{"compound": "ZnB2O4 (zinc metaborate)", "space_group": "R-3, No. 148", "method": "DFT-r2SCAN", "bulk modulus B [GPa]": 236}
{"compound": "Cs2GeSe3", "space_group": "C2/m", "method": "r2SCAN+rVV10", "smallest principal effective mass of holes [m₀]": 1.42, "largest principal effective mass of holes [m₀]": 3.59, "energy separation between the VBM and the opposite-spin valence band edge [eV]": 0.00, "energy separation between the highest and second-highest valence bands at the VBM k-point [eV]": 0.26}
{"compound": "Co2ZrAl", "space_group": "Fm-3m", "system": "(331) surface", "method": "DFT-r2SCAN", "specific surface energy [J/m2]": 2.44}
{"compound": "Ni13Pd5In6N4", "space_group": "P4/mmm", "system": "neutral N vacancy, N-rich", "method": "DFT-r2SCAN", "formation enthalpy [eV]": 0.45}
{"compound": "(0 0 1)-oriented tetragonal bismuth oxybromide surface", "method": "r2SCAN+rVV10", "ionisation energy I at the semilocal level [eV]": 7.44, "electron affinity E_ea calculated with a semilocal XC functional [eV]": 4.90, "experiment": "BiOBr (P4/nmm): ionisation energy = 5.94 eV (as-prepared powder, UPS)"}
{"compound": "Ga3Ti2Li2Na", "space_group": "P4/nmm, No. 129", "system": "spin-paired calculation", "method": "r2SCAN+rVV10", "density [g/cc]": 3.71, "cohesive energy [eV/atom]": 3.26, "D(E_F) [per eV per atom]": 0.437}
{"compound": "InTa4C3", "space_group": "P63/mmc, No. 194", "method": "DFT-r2SCAN", "ΔH_f [eV/atom]": -0.61}
{"compound": "OsRu2W", "space_group": "Ama2, No. 40", "method": "DFT-r2SCAN", "density [g/cc]": 16.86, "ΔE vs. competing phases [meV per atom]": -1, "cohesive energy [eV/atom]": 7.22, "D(E_F) [per eV per atom]": 0.93}
{"compound": "PdMgTe", "space_group": "F-43m, No. 216", "method": "r2SCAN+rVV10", "shear modulus [GPa]": 25, "tensile modulus [GPa]": 68}
{"compound": "LiUO2(AsO4)·4H2O", "space_group": "P4/n, No. 85", "method": "r2SCAN+D4", "bulk modulus B [GPa]": 32}
{"compound": "In2GeI8", "space_group": "C2/m, No. 12", "method": "r2SCAN+rVV10", "density [g/cc]": 4.79, "ΔE vs. competing phases [meV per atom]": 30, "cohesive energy [eV/atom]": 2.41}
{"compound": "ZrTiO4", "space_group": "P2/c", "method": "DFT-r2SCAN", "V/N [Å3/atom]": 10.6}
{"compound": "SrO (strontium oxide)", "space_group": "P63/mmc, No. 194", "method": "DFT-r2SCAN", "average electron effective mass [m₀]": 0.63, "experiment": "SrO (Fm-3m): electron mass = 0.77 m_e (polaron, Hall mobility)"}
{"compound": "V8Sn2PaGdO28", "space_group": "P-1, No. 2", "method": "DFT-r2SCAN", "remark": "the magnetic order is undecided", "net spin moment [μB per atom]": 0.17}
{"compound": "GaAl5Sb6", "space_group": "P31m", "method": "r2SCAN+rVV10", "net spin moment [μB per atom]": 0.00}
{"compound": "Zr7W16SbO64", "space_group": "R3", "method": "DFT-r2SCAN", "ΔH_f [eV/atom]": -2.57}